1. InAlP2 [P-4m2], P on In's site, in the growth that favours it most: r²SCAN with HSE06 band edges defect formation energy at the valence band maximum (q = +2) -0.26 eV, defect formation energy at the valence band maximum (q = +1) 0.71 eV, defect formation energy at the valence band maximum (q = 0) 2.01 eV, defect formation energy at the valence band maximum (q = -1) 3.80 eV, defect formation energy at the valence band maximum (q = -2) 6.01 eV
2. rhombohedral Ga4AlSb5 [No. 160], C_Sb, at (0, 0, 0.85) on Wyckoff site 3a, growth optimized to form this defect: r²SCAN+rVV10 with HSE06 band edges defect formation energy at the valence band maximum (q = 0) 2.60 eV, defect formation energy at the valence band maximum (q = -1) 2.62 eV
3. tetragonal Pb4ZrTi3O12 [No. 107], V_O, 4b position, fractional coordinates 0, 0.5, 0.07, optimal growth conditions for forming the defect: r²SCAN with HSE06 band edges defect formation energy at the valence band maximum (q = +2) -2.60 eV, defect formation energy at the valence band maximum (q = 0) 2.95 eV
4. rhombohedral Ba2SrUO6 [No. 148], V_Ba, at the chemical potential limit most favorable to the defect: r²SCAN with HSE06 band edges (remark: The perfect crystal gains by a distortion that a defect or a carrier set off in another calculation, so it is probably unstable at 0 K, and these numbers are for the undistorted form) defect formation energy at the valence band maximum (q = 0) 3.69 eV, defect formation energy at the valence band maximum (q = -1) 4.52 eV, defect formation energy at the valence band maximum (q = -2) 5.43 eV
5. ZnRh2O4 [Fd-3m], Rh on Zn's site, in the growth that favours it most: r²SCAN with HSE06 band edges defect formation energy at the valence band maximum (q = 0) 1.24 eV, defect formation energy at the valence band maximum (q = -1) 3.55 eV, defect formation energy at the valence band maximum (q = -3) 9.63 eV
6. 21R-SiC [No. 160], V_Si, at (0, 0, 0.62) on Wyckoff site 3a, growth optimized to form this defect: r²SCAN with HSE06 band edges defect formation energy at the valence band maximum (q = +2) 3.17 eV, defect formation energy at the valence band maximum (q = +1) 4.67 eV, defect formation energy at the valence band maximum (q = 0) 6.71 eV, defect formation energy at the valence band maximum (q = -1) 8.22 eV, defect formation energy at the valence band maximum (q = -2) 10.68 eV, defect formation energy at the valence band maximum (q = -3) 13.70 eV
7. corundum-type Mg4Ta2O9 [P-3c1], interstitial H, in the growth that favours it most: r²SCAN with HSE06 band edges defect formation energy at the valence band maximum (q = +1) -2.03 eV, defect formation energy at the valence band maximum (q = -1) 5.96 eV
8. rhombohedral BiSb3Te6 [No. 166], Te_Bi, at the chemical potential limit most favorable to the defect: r²SCAN+rVV10 with HSE06 band edges defect formation energy at the valence band maximum (q = +1) 0.37 eV, defect formation energy at the valence band maximum (q = 0) 0.78 eV